Relaxed structures from a DFT study of these cases:
- a Ga dangling bond (backed by three N) with added F near the interface of SiO2 on GaN(1-100)
- a Ga dangling bond (backed by three N) near the interface of SiO2 on GaN(1-100)

They can include metastable forms and reference structures, such as a clean host or a free molecule. Learned potentials proposed many of the starting structures, and made any amorphous part.

A periodic cell (FGa80H4N80O70Si35, charge +2, net moment 1 μB), relaxed in HSE06:
270
Lattice="12.7344 0 0 0 10.3688 0 -0.7418 0.9081 25.2844" pbc="T T T"
N 10.891 4.707 0.392
Ga 10.904 2.737 0.557
Ga 1.412 2.805 0.638
N 1.404 4.759 0.622
N 4.591 4.843 0.597
Ga 10.933 7.949 0.595
Ga 7.722 8.03 0.635
Ga 1.399 8.059 0.563
N 10.853 9.9 0.628
N 1.469 10.045 0.576
N 7.702 4.612 0.663
Ga 4.604 2.89 0.766
Ga 4.567 8.071 0.752
N 4.63 10.021 0.799
Ga 7.727 2.704 0.905
N 7.696 9.995 0.878
Ga 12.524 0.254 1.441
Ga 12.483 5.441 1.389
N 12.517 2.203 1.54
Ga 9.319 5.371 1.47
Ga 2.99 5.491 1.517
N 12.55 7.389 1.548
Ga 2.996 0.296 1.644
N 2.987 2.243 1.649
Ga 6.174 5.434 1.62
N 9.329 7.32 1.56
N 2.933 7.43 1.623
Ga 9.343 0.226 1.679
N 9.403 2.166 1.697
N 6.162 7.379 1.667
Ga 6.15 0.278 1.807
N 6.115 2.216 1.818
N 12.51 4.813 3.297
N 12.53 9.992 3.345
Ga 12.515 2.844 3.361
N 3.011 4.82 3.366
N 9.316 4.786 3.357
Ga 2.984 8.047 3.417
Ga 9.306 7.991 3.364
Ga 12.532 8.035 3.354
Ga 9.357 2.835 3.478
Ga 2.988 2.865 3.456
N 6.157 4.817 3.481
Ga 6.159 8.014 3.494
N 9.346 9.945 3.498
N 2.976 10 3.471
Ga 6.153 2.865 3.584
N 6.15 9.963 3.594
Ga 1.402 5.441 4.196
Ga 10.905 5.432 4.209
Ga 1.358 0.285 4.303
Ga 10.963 0.265 4.311
N 1.362 2.226 4.337
N 1.379 7.396 4.332
N 10.928 7.385 4.293
Ga 7.768 0.244 4.433
Ga 4.546 0.265 4.438
N 7.78 2.205 4.442
N 10.965 2.207 4.37
Ga 7.766 5.436 4.371
Ga 4.556 5.456 4.378
N 4.538 7.405 4.418
N 7.768 7.385 4.41
N 4.538 2.221 4.45
Ga 10.712 8.14 6.014
N 1.445 4.779 6.057
N 10.883 4.782 6.083
Ga 1.596 8.146 6.054
Ga 1.392 2.799 6.173
Ga 10.924 2.798 6.196
N 4.554 4.822 6.238
N 7.776 4.812 6.233
Ga 7.731 8.024 6.247
N 1.384 10.028 6.182
N 10.936 10.018 6.188
Ga 4.561 2.864 6.262
Ga 7.764 2.854 6.26
Ga 4.572 8.032 6.258
N 4.545 9.981 6.267
N 7.763 9.975 6.268
Ga -0.197 5.332 6.693
F 12.513 7.568 6.661
Ga 2.949 5.445 7.145
Ga 2.971 0.274 7.174
Ga 9.344 0.273 7.166
N -0.21 2.222 7.159
N 2.955 2.223 7.151
N 6.165 2.214 7.16
N 9.361 2.223 7.184
Ga 6.168 5.434 7.152
Ga 9.368 5.435 7.163
N 2.917 7.404 7.208
N 6.149 7.388 7.176
N 9.393 7.393 7.159
Ga -0.205 10.575 7.165
Ga 6.153 10.624 7.161
N -0.143 5.921 8.433
Ga -0.223 2.827 9.006
Ga 2.957 2.837 8.988
Ga 6.168 2.844 8.997
Ga 9.356 2.837 9.039
N 2.937 4.807 8.986
N 6.173 4.8 8.992
N 9.381 4.8 9.015
Ga 6.149 8.032 9.022
Ga 9.372 8.043 9.014
N -0.197 9.829 8.976
N 2.953 9.987 8.994
N 6.149 9.981 8.982
N 9.365 9.99 8.988
Ga 2.967 8.052 9.094
N -0.228 4.879 9.317
Ga -0.161 7.864 9.338
N 1.358 2.178 9.884
N 4.564 2.198 9.872
Ga 4.576 5.446 9.896
N 7.771 7.368 9.867
Ga 4.558 10.605 9.924
Ga 7.74 10.634 9.889
Ga 10.96 10.579 9.932
N 7.75 2.222 9.95
N 10.953 2.199 9.963
Ga 7.757 5.414 9.951
N 4.56 7.397 9.983
Ga 1.373 10.553 9.963
Ga 1.533 5.487 10.126
N 10.882 7.379 10.082
Ga 10.789 5.447 10.175
N 1.491 7.41 10.236
Ga 1.385 2.846 11.697
Ga 4.559 2.85 11.686
N 4.552 4.811 11.694
Ga 7.774 8.033 11.674
N 4.532 9.955 11.729
N 7.726 9.977 11.676
Ga 7.714 2.839 11.824
Ga 10.944 2.829 11.842
N 7.789 4.783 11.804
N 1.378 9.944 11.793
N 10.952 9.97 11.758
N 1.392 4.805 11.86
N 10.879 4.775 11.945
Ga 4.579 8.023 11.876
Ga 10.934 8.032 11.902
Ga 1.446 8.038 12.166
N 2.969 2.221 12.548
N 6.251 7.33 12.629
Ga 9.312 10.587 12.622
N 6.099 2.138 12.713
N 9.326 2.144 12.659
N -0.156 2.151 12.656
Ga 6.146 5.377 12.671
N 9.295 7.422 12.714
Ga 6.136 10.545 12.674
Ga -0.202 10.558 12.747
Ga 2.976 10.618 12.742
Ga 3.024 5.402 12.774
Ga -0.212 5.365 12.858
Ga 9.298 5.44 12.911
N -0.244 7.322 12.973
N 3.114 7.372 13.16
H 9.34 2.417 13.643
Si 2.929 2.827 14.213
O 2.952 4.411 14.247
O 5.984 4.393 14.179
O 6.084 9.533 14.184
O 9.148 9.787 14.214
H 2.893 10.239 14.213
Si 0.056 2.744 14.307
Si 5.782 2.82 14.335
O -0.163 4.323 14.335
Si 6.366 7.967 14.285
Si 9.196 8.197 14.318
O -0.217 9.607 14.301
Si 12.142 8.081 14.586
O 9.389 5.027 14.658
O 1.532 2.266 14.804
O 4.315 2.29 14.827
Si 3.648 7.494 14.949
O 7.811 7.619 14.942
O 5.215 7.064 14.963
O 10.591 7.775 14.983
O 11.656 1.895 15.07
O 6.744 2.155 15.402
O 3.723 8.93 15.716
O 0.151 7.374 15.81
O 2.843 6.463 15.878
Si 9.323 4.687 16.23
Si 11.341 2.262 16.614
O 10.34 3.491 16.589
O 7.87 4.125 16.615
Si 7.256 2.668 16.848
O 8.222 1.442 17.17
O 0.001 2.71 17.271
O 9.635 5.857 17.285
Si 3.908 9.174 17.33
O 10.755 0.994 17.408
Si 0.099 7.592 17.434
Si 2.788 6.419 17.517
O 0.404 9.171 17.598
O 2.798 10.301 17.667
O 6.212 2.871 18.038
O 1.251 6.594 17.977
O 3.636 7.714 17.988
O 5.294 9.633 18.041
Si 9.349 1.044 18.211
O 3.427 5.096 18.175
O 11.479 7.301 18.233
Si 1.442 10.003 18.499
Si 10.125 6.534 18.66
Si 0.419 2.514 18.818
O 9.031 9.993 18.821
O 0.82 0.983 19.076
O 1.618 3.497 19.1
O 8.934 7.488 19.173
O 9.411 2.213 19.327
Si 3.089 4.014 19.345
O 4.111 2.779 19.394
Si 5.696 2.534 19.52
Si 5.633 9.84 19.641
O 1.837 9.022 19.692
O 11.937 2.932 19.769
O 6.027 1.013 19.896
O 10.449 5.582 19.948
Si 8.549 8.881 19.866
O 6.94 8.973 20.08
Si 10.587 2.376 20.428
O 4.317 9.537 20.553
O 6.366 3.436 20.695
O 3.127 4.653 20.817
Si 2.916 8.763 20.84
O 3.281 7.213 20.894
O 10.89 0.896 20.963
O 8.162 5.319 21.144
O 5.472 5.835 21.206
O 9.42 9.082 21.235
Si 9.757 5.053 21.315
O 10.069 3.472 21.487
Si 6.679 4.793 21.503
Si 3.873 5.878 21.504
O 12.058 8.971 21.768
Si 10.714 9.894 21.788
O 2.069 9.134 22.155
O 10.34 5.735 22.702
Si 0.584 9.274 22.769
O 6.693 4.685 23.135
O 3.49 5.788 23.09
O 0.317 10.86 23.1
O 10.537 10.407 23.311
O 2.635 0.902 23.825
O 8.219 11.046 23.81
O 8.27 6.619 23.945
O 5.433 11.077 23.864
Si 9.875 6.462 24.068
O 5.639 6.84 24.109
O 0.545 8.416 24.137
Si 1.101 1.293 24.222
Si 6.895 5.859 24.208
Si 9.751 1.039 24.256
O 10.101 2.598 24.347
O 0.787 2.852 24.335
Si 4.051 6.628 24.327
O 10.456 7.909 24.347
H 7.001 8.759 24.407
Si 6.864 1.177 24.511
Si 4.039 1.312 24.466
O 4.091 2.903 24.521
O 3.481 8.101 24.492
O 6.959 2.747 24.635
H 0.696 5.997 24.938

A periodic cell (FGa80H4N80O70Si35, charge +1), relaxed in HSE06:
270
Lattice="12.7344 0 0 0 10.3688 0 -0.7418 0.9081 25.2844" pbc="T T T"
N 10.889 4.708 0.392
Ga 10.903 2.738 0.564
Ga 1.409 2.805 0.646
N 1.401 4.759 0.625
N 4.589 4.846 0.599
Ga 10.931 7.949 0.604
Ga 7.721 8.03 0.642
Ga 1.397 8.059 0.57
N 10.85 9.901 0.63
N 1.467 10.046 0.577
N 7.701 4.614 0.667
Ga 4.601 2.891 0.773
Ga 4.565 8.071 0.757
N 4.629 10.023 0.8
Ga 7.726 2.705 0.913
N 7.694 9.997 0.88
Ga 12.481 5.439 1.402
Ga 12.522 0.253 1.452
N 12.515 2.201 1.541
Ga 9.32 5.37 1.484
Ga 2.986 5.49 1.528
N 12.548 7.389 1.55
Ga 6.171 5.434 1.63
N 9.327 7.32 1.562
N 2.932 7.431 1.622
Ga 9.341 0.227 1.687
Ga 2.995 0.296 1.652
N 2.986 2.243 1.651
N 9.402 2.167 1.7
N 6.16 7.38 1.668
Ga 6.148 0.278 1.813
N 6.113 2.217 1.819
N 12.505 4.81 3.295
N 12.528 9.987 3.346
Ga 12.514 2.843 3.368
N 3.006 4.819 3.367
N 9.318 4.786 3.364
Ga 2.981 8.042 3.423
Ga 9.306 7.987 3.372
Ga 12.531 8.029 3.366
Ga 9.357 2.835 3.487
Ga 2.983 2.865 3.463
N 6.153 4.816 3.482
Ga 6.156 8.012 3.502
N 9.344 9.943 3.498
N 2.976 9.996 3.47
Ga 6.149 2.864 3.591
N 6.148 9.962 3.594
Ga 1.393 5.432 4.215
Ga 10.911 5.425 4.235
Ga 1.358 0.28 4.311
Ga 10.961 0.263 4.32
N 1.359 2.219 4.332
N 1.382 7.392 4.33
N 10.923 7.381 4.293
Ga 7.767 0.242 4.439
Ga 4.543 0.263 4.445
N 7.777 2.203 4.441
N 10.964 2.204 4.37
Ga 7.763 5.434 4.378
Ga 4.548 5.452 4.389
N 4.537 7.403 4.418
N 7.764 7.383 4.409
N 4.535 2.219 4.45
N 1.424 4.76 6.045
Ga 10.714 8.138 6.023
N 10.89 4.771 6.094
Ga 1.593 8.141 6.063
Ga 1.384 2.796 6.176
Ga 10.93 2.795 6.205
N 4.539 4.822 6.24
N 7.769 4.809 6.229
N 1.388 10.028 6.178
N 10.931 10.02 6.186
Ga 4.553 2.866 6.268
Ga 7.763 2.852 6.264
Ga 4.566 8.024 6.267
Ga 7.731 8.019 6.254
N 4.545 9.976 6.266
N 7.76 9.971 6.267
F 12.514 7.648 6.618
Ga 12.532 5.332 6.778
N 2.953 2.214 7.147
Ga 2.969 0.268 7.178
Ga 9.344 0.268 7.168
N -0.21 2.211 7.16
N 6.161 2.211 7.157
N 9.357 2.216 7.18
Ga 2.907 5.439 7.156
Ga 6.157 5.428 7.155
Ga 9.37 5.427 7.164
N 2.922 7.402 7.207
N 6.147 7.383 7.174
N 9.387 7.389 7.154
Ga -0.203 10.569 7.173
Ga 6.15 10.621 7.163
N 0.041 6.023 8.408
Ga 2.954 2.829 8.988
Ga 6.168 2.841 8.997
Ga 9.36 2.833 9.037
Ga -0.216 2.867 9.008
N 2.949 4.789 8.983
N 6.169 4.795 8.991
N 9.359 4.79 9.004
Ga 6.148 8.025 9.023
Ga 9.385 8.029 9.018
N -0.193 9.803 8.969
N 2.955 9.977 8.993
N 6.15 9.976 8.98
N 9.366 9.981 8.986
Ga 2.952 8.036 9.11
N -0.241 4.852 9.337
Ga -0.15 7.793 9.294
N 1.359 2.161 9.877
N 4.567 2.188 9.87
N 7.75 2.214 9.946
Ga 4.565 5.439 9.891
Ga 7.759 5.409 9.945
N 7.77 7.364 9.865
Ga 4.554 10.596 9.921
Ga 7.743 10.626 9.885
Ga 10.974 10.567 9.921
N 10.957 2.188 9.953
Ga 1.47 5.475 10.048
N 4.563 7.391 9.983
Ga 1.365 10.539 9.958
Ga 10.832 5.417 10.115
N 10.879 7.363 10.08
N 1.507 7.415 10.277
Ga 4.558 2.85 11.679
Ga 1.385 2.859 11.677
N 4.559 4.808 11.693
Ga 7.777 8.026 11.67
N 4.532 9.951 11.729
N 7.726 9.972 11.673
Ga 7.717 2.836 11.817
Ga 10.946 2.833 11.823
N 1.399 4.813 11.838
N 7.787 4.779 11.8
N 1.38 9.949 11.799
N 10.954 9.962 11.751
N 10.874 4.775 11.927
Ga 4.577 8.017 11.872
Ga 10.94 8.018 11.88
Ga 1.448 8.035 12.152
N 2.968 2.225 12.542
N 9.329 2.139 12.649
N -0.156 2.152 12.647
N 6.253 7.328 12.631
Ga 9.319 10.581 12.609
N 6.1 2.135 12.712
Ga 3.01 5.402 12.747
Ga 6.148 5.374 12.665
N 9.297 7.421 12.713
Ga 6.136 10.541 12.668
Ga -0.202 10.556 12.739
Ga 2.972 10.623 12.736
Ga -0.207 5.361 12.823
Ga 9.311 5.437 12.888
N -0.244 7.32 12.971
N 3.122 7.371 13.166
H 9.346 2.412 13.633
Si 2.93 2.839 14.2
O 2.968 4.421 14.236
O 5.996 4.392 14.18
O 6.086 9.534 14.184
O 9.153 9.787 14.207
H 2.906 10.256 14.211
Si 0.058 2.755 14.288
Si 5.781 2.82 14.327
O -0.168 4.332 14.32
Si 6.371 7.968 14.282
Si 9.201 8.196 14.309
O -0.227 9.61 14.301
Si 12.14 8.079 14.571
O 9.381 5.032 14.65
O 1.533 2.285 14.8
O 4.313 2.298 14.824
Si 3.653 7.487 14.937
O 7.815 7.625 14.944
O 5.223 7.07 14.976
O 10.591 7.774 14.987
O 11.665 1.906 15.069
O 6.736 2.155 15.406
O 3.717 8.925 15.715
O 0.152 7.38 15.805
O 2.851 6.463 15.881
Si 9.32 4.694 16.217
Si 11.345 2.276 16.605
O 10.339 3.502 16.588
O 7.87 4.13 16.616
Si 7.251 2.675 16.843
O 8.216 1.449 17.177
O -0.002 2.725 17.278
O 9.629 5.86 17.282
Si 3.906 9.172 17.322
O 10.757 1.008 17.404
Si 0.099 7.594 17.423
Si 2.789 6.424 17.513
O 0.401 9.172 17.602
O 2.799 10.302 17.668
O 6.212 2.881 18.039
O 1.25 6.599 17.974
O 3.634 7.718 17.995
O 5.292 9.635 18.038
Si 9.353 1.056 18.207
O 3.426 5.103 18.182
O 11.481 7.3 18.229
Si 1.442 10.005 18.497
Si 10.123 6.538 18.652
Si 0.418 2.517 18.82
O 9.04 10.005 18.823
O 0.818 0.985 19.073
O 1.621 3.495 19.107
O 8.937 7.498 19.169
O 9.416 2.223 19.327
Si 3.088 4.021 19.349
O 4.113 2.789 19.404
Si 5.699 2.541 19.52
Si 5.633 9.845 19.635
O 1.836 9.028 19.695
O 11.944 2.936 19.782
O 6.025 1.017 19.892
O 10.445 5.589 19.946
Si 8.554 8.89 19.862
O 6.944 8.982 20.074
Si 10.588 2.383 20.431
O 4.32 9.542 20.552
O 6.372 3.437 20.698
O 3.12 4.661 20.822
Si 2.916 8.77 20.841
O 3.284 7.221 20.901
O 10.887 0.903 20.967
O 8.16 5.327 21.144
O 5.469 5.833 21.208
O 9.42 9.088 21.234
Si 9.755 5.062 21.317
O 10.067 3.481 21.487
Si 6.679 4.795 21.508
Si 3.871 5.883 21.511
O 12.058 8.979 21.769
Si 10.713 9.901 21.791
O 2.069 9.141 22.155
O 10.34 5.744 22.702
Si 0.584 9.282 22.773
O 6.694 4.684 23.137
O 3.486 5.792 23.094
O 0.318 10.868 23.101
O 10.535 10.413 23.313
O 2.634 0.907 23.826
O 8.216 11.05 23.81
O 8.267 6.616 23.94
O 5.432 11.083 23.864
Si 9.872 6.464 24.074
O 5.638 6.836 24.105
O 0.545 8.423 24.138
Si 1.099 1.296 24.229
Si 6.894 5.857 24.215
Si 9.748 1.041 24.263
O 10.096 2.601 24.348
O 0.785 2.856 24.338
Si 4.051 6.63 24.334
O 10.448 7.915 24.347
H 6.998 8.76 24.413
Si 6.863 1.18 24.517
Si 4.038 1.316 24.472
O 4.089 2.907 24.523
O 3.487 8.106 24.491
O 6.958 2.75 24.64
H 0.693 5.997 24.942

A periodic cell (FGa80H4N80O70Si35, charge +1), relaxed in HSE06:
270
Lattice="12.7344 0 0 0 10.3688 0 -0.7418 0.9081 25.2844" pbc="T T T"
N 10.863 4.719 0.411
Ga 10.872 2.747 0.577
N 4.548 4.848 0.623
Ga 10.887 7.954 0.61
Ga 1.356 8.063 0.575
N 10.816 9.906 0.635
N 1.431 10.052 0.584
Ga 1.376 2.812 0.662
N 7.684 4.621 0.697
N 1.366 4.765 0.652
Ga 7.681 8.033 0.665
Ga 4.569 2.894 0.787
Ga 4.519 8.072 0.769
N 4.594 10.025 0.809
Ga 7.7 2.709 0.933
N 7.663 10 0.896
Ga 12.45 5.442 1.443
Ga 12.485 0.263 1.457
Ga 9.307 5.373 1.528
N 12.482 2.21 1.557
Ga 6.14 5.436 1.641
Ga 2.943 5.492 1.564
N 9.29 7.324 1.582
N 2.886 7.434 1.638
N 12.504 7.396 1.553
Ga 9.311 0.233 1.702
Ga 2.96 0.3 1.657
N 2.954 2.249 1.665
N 9.376 2.175 1.721
N 6.11 7.382 1.682
Ga 6.112 0.28 1.823
N 6.082 2.218 1.83
N 12.48 4.818 3.333
Ga 12.479 2.856 3.387
N 2.955 4.83 3.41
N 9.324 4.8 3.418
Ga 2.913 8.044 3.439
Ga 9.261 7.989 3.393
Ga 12.457 8.041 3.356
N 12.488 9.999 3.351
Ga 9.34 2.846 3.511
Ga 2.951 2.875 3.477
N 6.123 4.817 3.491
Ga 6.097 8.012 3.511
N 9.312 9.947 3.513
N 2.934 9.996 3.473
Ga 6.122 2.865 3.6
N 6.104 9.96 3.604
Ga 1.323 0.313 4.294
Ga 10.927 0.275 4.344
N 1.333 2.238 4.343
Ga 1.338 5.415 4.315
Ga 10.927 5.43 4.346
N 1.299 7.389 4.33
N 10.883 7.392 4.327
Ga 7.729 0.246 4.443
Ga 4.5 0.259 4.449
N 7.748 2.204 4.443
N 10.94 2.22 4.404
Ga 4.518 5.442 4.399
Ga 7.739 5.435 4.388
N 4.46 7.396 4.442
N 7.698 7.386 4.41
N 4.506 2.209 4.454
Ga 10.558 8.122 6.046
Ga 1.303 8.2 6.006
N 1.416 4.741 6.146
Ga 1.363 2.799 6.199
Ga 10.944 2.871 6.236
N 4.564 4.786 6.236
N 7.759 4.8 6.231
N 10.998 4.84 6.216
N 10.909 9.991 6.195
N 1.347 10.063 6.156
Ga 4.545 2.831 6.274
Ga 7.752 2.846 6.267
Ga 4.456 8.033 6.268
Ga 7.602 8.027 6.252
N 4.499 9.964 6.277
N 7.719 9.978 6.268
Ga 9.367 5.438 7.147
N 9.183 7.393 7.135
Ga 9.322 0.276 7.163
N 2.943 2.19 7.163
N 6.151 2.198 7.167
N 9.353 2.224 7.173
N 12.512 2.192 7.154
Ga 2.968 5.325 7.18
Ga -0.065 5.411 7.175
Ga 6.157 5.417 7.164
F 11.733 7.281 7.242
N 6.014 7.374 7.19
Ga 2.933 10.617 7.199
Ga 6.123 10.614 7.176
Ga 12.496 10.612 7.162
N 2.796 7.255 7.449
N 1.221 7.236 7.548
Ga -0.197 2.838 8.991
Ga 2.98 2.81 9.006
Ga 6.184 2.837 9.005
Ga 9.369 2.846 9.025
N -0.16 4.807 9.004
N 2.989 4.755 9.017
N 6.198 4.791 8.998
N 9.393 4.803 8.99
Ga 6.171 8.014 9.04
Ga 9.422 8.02 8.977
N -0.156 9.935 8.972
N 2.977 9.957 9.018
N 6.163 9.963 8.988
N 9.382 9.977 8.975
Ga 0.065 8.008 9.143
Ga 3.024 8.027 9.245
N 1.382 2.166 9.881
N 4.593 2.174 9.885
N 7.767 2.211 9.947
N 10.962 2.192 9.931
Ga 4.596 5.424 9.911
Ga 7.805 5.407 9.942
Ga 10.977 5.428 9.948
N 7.813 7.362 9.86
N 11.067 7.384 9.908
Ga 4.583 10.589 9.941
Ga 7.765 10.622 9.88
Ga 10.982 10.591 9.904
Ga 1.427 5.449 9.971
Ga 1.404 10.581 9.976
N 4.63 7.373 10.053
N 1.522 7.38 10.289
Ga 4.582 2.838 11.692
Ga 1.4 2.855 11.67
N 4.594 4.792 11.707
Ga 7.814 8.027 11.658
N 10.987 9.945 11.714
N 7.752 9.972 11.67
Ga 7.743 2.829 11.82
Ga 10.972 2.846 11.778
N 1.395 4.805 11.761
N 7.82 4.771 11.795
N 10.944 4.797 11.796
Ga 11.019 7.994 11.767
N 1.414 9.933 11.796
N 4.563 9.947 11.751
Ga 4.627 8.014 11.917
Ga 1.474 8.015 12.15
N 2.979 2.219 12.537
N -0.146 2.139 12.626
N 9.37 2.139 12.631
N 6.305 7.32 12.64
N 9.374 7.417 12.641
Ga 9.363 10.574 12.583
N 6.125 2.131 12.73
Ga 3.019 5.399 12.697
Ga 6.188 5.367 12.673
Ga -0.181 10.542 12.716
Ga 6.173 10.539 12.683
Ga 2.995 10.615 12.749
Ga -0.183 5.359 12.776
Ga 9.378 5.435 12.815
N -0.211 7.311 12.943
N 3.157 7.357 13.167
H 9.399 2.405 13.616
Si 2.92 2.849 14.185
O 2.914 4.432 14.19
O 6.015 4.392 14.19
O 6.139 9.524 14.196
O 9.208 9.767 14.175
H 2.923 10.259 14.226
Si 0.055 2.749 14.262
Si 5.784 2.824 14.342
O -0.177 4.326 14.268
Si 6.426 7.957 14.285
Si 9.264 8.176 14.255
O -0.203 9.601 14.279
Si 12.175 8.066 14.542
O 9.457 5.03 14.588
O 1.528 2.285 14.787
O 4.301 2.332 14.823
Si 3.694 7.468 14.937
O 7.885 7.599 14.901
O 5.271 7.069 14.981
O 10.633 7.744 14.957
O 11.672 1.907 15.062
O 6.693 2.139 15.445
O 3.741 8.909 15.709
O 0.193 7.377 15.78
O 2.9 6.439 15.882
Si 9.356 4.707 16.162
O 7.896 4.137 16.523
Si 11.369 2.291 16.599
O 10.37 3.523 16.574
Si 7.282 2.697 16.839
O 8.265 1.479 17.147
O 0.023 2.742 17.271
O 9.625 5.866 17.25
Si 3.916 9.17 17.316
O 10.789 1.028 17.414
Si 0.117 7.581 17.4
Si 2.813 6.419 17.513
O 0.405 9.16 17.594
O 2.8 10.294 17.65
O 1.27 6.59 17.956
O 3.648 7.718 17.997
O 5.295 9.645 18.035
O 6.308 2.932 18.085
Si 9.376 1.078 18.2
O 3.447 5.103 18.19
O 11.497 7.273 18.198
Si 1.446 9.997 18.484
Si 10.125 6.539 18.624
Si 0.436 2.518 18.814
O 9.038 10.03 18.813
O 0.821 0.979 19.055
O 1.649 3.479 19.113
O 8.951 7.52 19.133
O 9.43 2.244 19.322
O 4.151 2.794 19.38
Si 3.113 4.016 19.351
Si 5.734 2.553 19.534
Si 5.637 9.849 19.632
O 1.845 9.028 19.686
O 11.963 2.942 19.777
Si 8.56 8.903 19.842
O 6.04 1.02 19.888
O 10.427 5.604 19.936
O 6.95 8.982 20.059
Si 10.602 2.401 20.427
O 4.325 9.539 20.552
O 6.367 3.434 20.744
O 3.142 4.652 20.826
Si 2.916 8.773 20.842
O 3.275 7.221 20.916
O 10.89 0.919 20.966
O 8.153 5.332 21.153
O 5.469 5.844 21.234
O 9.421 9.099 21.217
Si 9.751 5.078 21.315
O 10.084 3.501 21.483
Si 6.677 4.802 21.536
Si 3.869 5.884 21.525
O 12.046 8.99 21.772
Si 10.704 9.917 21.79
O 2.058 9.156 22.149
O 10.317 5.76 22.71
Si 0.574 9.293 22.773
O 3.47 5.789 23.105
O 0.296 10.878 23.103
O 6.694 4.694 23.164
O 10.505 10.43 23.308
O 2.604 0.916 23.837
O 8.184 11.052 23.822
O 5.402 11.089 23.877
O 8.243 6.633 23.962
Si 9.848 6.475 24.088
O 5.608 6.829 24.14
O 0.532 8.435 24.139
Si 1.068 1.305 24.238
Si 6.877 5.866 24.245
Si 9.716 1.049 24.268
O 10.061 2.609 24.36
O 0.754 2.864 24.352
Si 4.017 6.627 24.354
O 10.423 7.928 24.354
H 6.954 8.763 24.435
Si 6.832 1.183 24.533
Si 4.007 1.322 24.483
O 4.059 2.912 24.536
O 3.451 8.102 24.503
O 6.93 2.753 24.66
H 0.656 6.01 24.972
